DFT results

DFT-HSE06 gives Pb4S3Te (C2/m) (-0.75% uniaxial strain along [100]) a V/N of 28 Å^3/atom.

DFT-r2SCAN predicts that W2Co3Ag3 (Amm2) has a density of electronic states g(E) within roughly 0.2 eV on either side of the Fermi level of 0.964 states/eV per atom.